Computed values

At the LAK level, the (110) surface plane of orthorhombic Ag2GeSiS4 [No. 31] (10.3 Å film) shows a calculated min. direct gap of 2.503 eV. At the r²SCAN level, the (10-10) surface of Ta2IrAl3 [P63/mmc] (4.4 Å film) shows a surface energy per unit area of 2.2 J m⁻². At the GGA-PBEsol level, the (010) surface of Y6CoBr10 [P-1] (8.0 Å film) shows a surface energy per unit area of 0.1 J m⁻². According to r²SCAN, a neutral Ga vacancy (site 1 of 4) in InGa4AsSb4 [Cm] (30-atom cell, from the pure elements) (remark: doubtful) has a formation enthalpy of 2.3 eV. At the optPBE-vdW level, Heusler FeCo2Ga shows a density of states within about 0.4 eV of the Fermi energy of 0.501 states/eV per atom, a spin polarisation near the Fermi level of -13.52 % and a largest atomic spin magnetic moment of 2.728 μ_B. At the MS1 level, a neutral As vacancy (site 2 of 3) in monoclinic In6NAs5 [No. 8] (36-atom cell, from the pure elements) (remark: doubtful: it includes the strain energy of another functional's geometry) shows a formation enthalpy of 1.9 eV. At the HSE level, the (10-10) surface plane of hexagonal yttrium manganese aluminum silicide Y3MnAl3Si2 [No. 189] (17.7 Å film) (remark: not the ground state) shows a calculated bandgap energy of 0.0 eV. According to r²SCAN, the (101) surface plane of tetragonal Nb3Pd2 intermetallic [No. 139] (11.0 Å film) has a workfunction of 4.2 eV. According to HSE, the (11-20) surface plane of hexagonal Ca5Mg intermetallic [No. 187] (7.6 Å film) has a calculated bandgap energy of 0.0 eV. At the r²SCAN level, tetragonal calcium ruthenium rhodium silicide Ca2RuRh3Si4 [No. 115] shows a density of states within about 0.4 eV of the Fermi energy of 0.365 states/eV per atom. At the PET-OMAD-S+D3(BJ) (machine-learned potential) level, rhombohedral InGa2Al3SbP5 [No. 146] shows a cell volume per atom of 22 A^3/atom. According to r²SCAN, a substitutional As impurity at the P site (next to 2 Ga and 2 In) in orthorhombic In3Ga5P2Sb6 [No. 25] (1 in 4) has a lattice parameter a of 4.327 angstrom, a lattice constant b of 4.337 angstrom, a c-axis length of 24.67 angstrom, an average nearest-neighbor distance at the 4-coordinate dopant site of 2.611 angstrom and a relative variation of the volume per atom of 0.655 %. According to HISS, the (001) surface of ZrS2 [Fd-3m] (12.9 Å film) has a calculated bandgap energy of 1.7 eV. Experimentally, bulk ZrS2 (P-3m1) has a band gap of 1.82 eV. According to HSE, a substitutional La impurity at the W site in orthorhombic tungsten aluminum oxide WAlO4 [No. 65] (1 in 4) (remark: doubtful: the average over energy may be far from the value at the Fermi level itself, and can even change the other way) has a density of states within about 0.4 eV of the Fermi energy of 0.116 states/eV per atom. At the GGA-PBEsol level, monoclinic Cu2C2N2SeS [No. 6] shows a direction-averaged hole mass mh (harmonic mean) of 0.545 m0 and a CuCNS–CuCNSe mixing energy (R3m endmembers as reference) of 1.436 meV atom⁻¹. At the r²SCAN level, cubic potassium tantalum niobium oxide K2TaNbO6 [No. 225] shows a formation energy per atom of -2.9 eV atom⁻¹. According to r²SCAN, monoclinic gallium aluminum nitride GaAl2N3 [No. 9] has a cell volume per atom of 11 A^3/atom. According to HSEsol, the (010) surface plane of monoclinic tantalum vanadium carbide TaV5C6 [No. 12] (8.9 Å film) (remark: doubtful: it includes the strain energy of another functional's geometry) has a surface energy per unit area of 3.3 J m⁻². According to r²SCAN, the (110) surface plane of orthorhombic Sr2ZnPAs [No. 36] (4.1 Å film) has a valence band maximum below the vacuum level of 3.2 eV. According to r²SCAN, orthorhombic In8PAs3Sb4 [No. 25] has a calculated E_gap (HOMO-LUMO) of 0.000 eV. According to optB86b-vdW, a neutral Ga vacancy in trigonal GaAl5 intermetallic [No. 164] (24-atom cell, Ga-rich) (remark: doubtful: it includes the strain energy of another functional's geometry) has a formation enthalpy of 0.1 eV. According to PET-OMAD-S+D3(BJ) (machine-learned potential), trigonal AsSeCl [No. 156] has a lowest zone-center optical phonon frequency (negative if imaginary) of 116.2 cm^-1. According to LDA, Ru2PtAg [Cm] has a density of states within about 0.4 eV of the Fermi energy of 0.875 states/eV per atom. At the HSE level, the (100) surface plane of tetragonal BaPt4In6 intermetallic [No. 121] (10.6 Å film) shows a calculated bandgap energy of 0.0 eV.